- monoclinic HfO2 [P21/c], Sn on Hf's site, net spin 0 μB at charge 0 and 1 μB at charge -1: HSE06 (remark: one charge is never the lowest (negative U); the host also self-traps holes; such energies were too low in their lab check) vertical emission energy for radiative hole capture at charge state -1 3.43 eV
- beta-Si3N4 [No. 176], Si vacancy, net spin 0 μB at charge -2 and 1 μB at charge -3: DD-r²SCAN (remark: a lower electronic state was found; such values missed their lab check) vertical emission energy for radiative electron capture at charge state -2 0.28 eV, vertical absorption energy for exciting an electron from the defect at charge -3 to the conduction band 6.09 eV, vertical emission energy for radiative hole capture at charge state -3 0.86 eV, vertical hole photoionization energy of the defect in charge state -2 6.67 eV
- wurtzite GaN, Ta-on-Ga substitution, net spin 0 μB at charge +2 and 1 μB at charge +1: HISS (remark: such values missed their lab check) vertical emission energy for radiative electron capture at charge state +2 0.10 eV, vertical absorption energy for exciting an electron from the defect at charge +1 to the conduction band 1.57 eV, vertical emission energy for radiative hole capture at charge state +1 2.49 eV, vertical hole photoionization energy of the defect in charge state +2 3.95 eV
- diamond cubic Si, interstitial Hf, net spin 3 μB at charge +1 and 2 μB at charge 0: HISS (remark: the spin is unsure; such values missed their lab check) vertical emission energy for radiative electron capture at charge state +1 0.20 eV, vertical absorption energy for exciting an electron from the defect at charge 0 to the conduction band 0.33 eV, vertical emission energy for radiative hole capture at charge state 0 1.09 eV, vertical hole photoionization energy of the defect in charge state +1 1.22 eV
- 4H-SiC [No. 186], Rh-on-Si substitution, on the hexagonal site of Si, net spin 2 μB at charge -1 and 3 μB at charge -2: HISS (remark: such values missed their lab check) vertical emission energy for radiative electron capture at charge state -1 0.45 eV, vertical absorption energy for exciting an electron from the defect at charge -2 to the conduction band 1.16 eV, vertical emission energy for radiative hole capture at charge state -2 2.52 eV, vertical hole photoionization energy of the defect in charge state -1 3.23 eV
- α-quartz SiO2 [P3221], P on Si's site, net spin 1 μB at charge 0 and 0 μB at charge -1, in a metastable form at charge 0: HISS (remark: one charge is never the lowest (negative U); such values missed their lab check) vertical emission energy for radiative electron capture at charge state 0 0.17 eV, vertical absorption energy for exciting an electron from the defect at charge -1 to the conduction band 6.58 eV, vertical emission energy for radiative hole capture at charge state -1 2.40 eV, vertical hole photoionization energy of the defect in charge state 0 8.81 eV
- monoclinic Ga2O3, N-on-O substitution, on the O site with 3 Ga neighbours at a mean 1.87 Å, net spin 1 μB at charge 0 and 0 μB at charge -1, in a metastable form at charge -1: HISS (remark: the host also self-traps holes; such values missed their lab check) vertical emission energy for radiative hole capture at charge state -1 2.53 eV, vertical hole photoionization energy of the defect in charge state 0 4.91 eV